First-principles data

Tl2S in P-3m1, on the lattice of Tl2Se | PET-OMAD-S (machine-learned potential) (remark: doubtful: a control may not isolate what it is meant to, or may not be quite as described) | B0 14 GPa
LuSe2 in C2/m | DFT-PBEsol | B0 41 GPa
NiMgO2 in Pmmm | PET-OMat-S (machine-learned potential) | B0 160 GPa
Au2PtMn in P4/mmm | DFT-r2SCAN (remark: not the ground state) | B0 170 GPa
Zr2CoPdSi2 in C2/m | DFT-HSE06 | B0 181 GPa
HfZrAg in P4/nmm | PET-MAD-S 1.6 (machine-learned potential) | B0 101 GPa
Ge3Pb6C in R3m | PET-OMAD-S (machine-learned potential) | B0 39 GPa
CuAg2FrSe2 in C2/m | DFT-PBEsol | B0 15 GPa
MnZnF6 in P312 | MACE-MPA-0 (machine-learned potential) | B0 61 GPa
Sn4SSeTe2 in C2/m | SevenNet-0 (machine-learned potential) | B0 39 GPa
TaCl3Br in C2/m | SevenNet-0+D3(BJ) (machine-learned potential) | B0 16 GPa
Ti3Nb2V2N7 in R3m | PET-MAD-S 1.6 (machine-learned potential) | B0 271 GPa
La4Ga2O in I4/mmm | MACE-MPA-0 (machine-learned potential) | B0 63 GPa
Ta5Pd2 in I4/mmm | PET-MAD-S 1.6 (machine-learned potential) | B0 161 GPa
HgAuSc in P4/mmm | DFT-r2SCAN | B0 102 GPa
CdSbS2Cl in C2/m | HSE12 | B0 27 GPa
In2Al5P3Bi4 in R3m | PET-OMat-S (machine-learned potential) | B0 46 GPa
LuLaP2 in P4/mmm | DFT-r2SCAN | B0 82 GPa
NiFe7 in I4/mmm | EAM (force field) | B0 165 GPa
BaGeO3 (barium germanate) in R-3m, in the BaSiO3 lattice | rigid-ion Morse (force field) | B0 180 GPa
InPd4Mn2As in R-3m | DFT-PBEsol | B0 151 GPa
SnCa4GeS6 in C2/m | SevenNet-l3i5 (machine-learned potential) | B0 53 GPa
TiPd3Si5 in Imm2 | MACE-MPA-0 (machine-learned potential) | B0 143 GPa
SnZn8 in I4/mmm, in the Cu8Sn lattice | DFT-PBEsol | B0 224 GPa
MoPt2-type Pt2V | DFT-r2SCAN | B0 269 GPa
SnCdK2 in Cmcm | DFT-r2SCAN | B0 15 GPa
Pt6TaSb in P4/mmm | MACE-MPA-0 (machine-learned potential) | B0 205 GPa
TlIrNbLi in F-43m, in the LiNbIrAl lattice | DFT-PBEsol | B0 269 GPa
RhTiLiGe in F-43m, in the LiHfRhGe lattice | DFT-PBEsol | B0 100 GPa
SnIr7 in Fm-3m | DFT-r2SCAN | B0 330 GPa
LuHBrI in P-3m1 | PET-MAD-S 1.6+D3(BJ) (machine-learned potential) | B0 32 GPa
In2LaNaI6 in R3 | PET-OMat-S (machine-learned potential) | B0 11 GPa